r²SCAN+rVV10 gives the reaction N-H* + MoO2Cl2 → N-MoO2Cl* + HCl at a full inhibitor layer of pivalic acid (bound by tBuCOOH + NH2* → C5H9O2* + NH3; 3.4 per nm²), less one molecule per cell, on amorphous Si3N4 surface with 4.3 NH2 nm⁻² and 4.3 NH nm⁻² (slab cell with a surface area of 1.16 nm²) (remark: one patch of a glass that a learned potential made; the slab has a lower form) a Bader charge of the reacting H atom at the transition state of 0.40 e, a Bader charge of the reacting Mo atom at the transition state of 2.54 e and a Bader charge of the reacting Cl atom at the transition state of -0.52 e.

r²SCAN+rVV10 gives the reaction O-H* + RuO4 → O-RuO3(OH)* on methylated a-SiO2 representing SiOCH, with surface densities of 2.8 nm⁻² for Si-CH3 and 1.4 nm⁻² for OH (slab cell with a surface area of 1.45 nm²) (remark: one patch of a glass that a learned potential made; the slab may have a lower form) a Bader charge of the reacting H atom at the transition state of 0.65 e and a Bader charge of the reacting Ru atom at the transition state of 2.44 e.

r²SCAN+rVV10 predicts that the reaction O-H* + HfCp(NMe2)3 → O-Hf(C5H5)(NMe2)2* + HNMe2 (HfCp(NMe2)3 = (cyclopentadienyl)tris(dimethylamido)hafnium) at a full inhibitor layer of methanethiol (bound by MeSH + OH* → CH3S* + H2O; 3.3 per nm²) on amorphous HfO2 with 6.7 OH per 100 Å² of surface (slab cell with a surface area of 1.19 nm²) (remark: a spectator ligand has slipped on or left its metal; one patch of a glass that a learned potential made) has a Bader charge of the reacting H atom at the transition state of 0.58 e, a Bader charge of the reacting Hf atom at the transition state of 2.40 e and a Bader charge of the reacting N atom at the transition state of -1.23 e.